DFT results

optB88-vdW predicts that monoclinic CaMgNbN₃ (C2) has a hole mass (harmonic mean over directions) of 0.593 m_e.